| crystal | space group | system | theory | calculated band-gap energy [eV] |
|---|---|---|---|---|
| Ti2BC | Amm2 | - | MS-PBEl | 0.00 |
| tI16-B2CO | - | at a pressure of 5 GPa | HSE06 | 4.23 |
| Hf4Zr2TiCrN4 | Imm2 | - | HSE06 | 0.00 |
| Mg2CdHgS2Se2 | Pmm2 | under biaxial strain of +3% in the (010) plane, other dimensions fixed | HSE06 | 1.91 |
| ordered Mg0.5Cd0.5Cu | I4/mmm | at the lattice parameters of MgAgCu2 | HISS+SOC | 0.00 |
| MnRh2Ga | Fm-3m | - | HSE06 | 0.00 |
| LiYCl4 | C2/m | uniaxially strained by +2% along [010], zero transverse strain | HSE06+D3 | 5.26 |
| BaPbSe2 | R-3m | - | HSE06 | 2.27 |